| Compound | Space group | Method | Bulk modulus [GPa] |
|---|---|---|---|
| LiCuZn2 | P6_3/mmc, #194 | DFT-PBEsol | 71 |
| Y3RuAl3Sn2 | P-62m | MACE-MPA-0 (machine-learned potential) | 76 |
| Ti3Pt3PbSi2 | Imm2, #44 | PET-OMat-S (machine-learned potential) | 148 |
| NbOsAs | F-43m, #216 | PET-OMat-S (machine-learned potential) | 189 |
| TaTi3Si2Ge2 | Pm, #6 | DFT-PBEsol | 158 |
| Mn8C3N | C2/m | DFT-PBEsol | 202 |
| ordered CdSe0.5Te0.5 | P3m1, #156 | DFT-r2SCAN | 44 |
| Ca3Sc2Os | P4/mmm, #123 | DFT-PBEsol | 43 |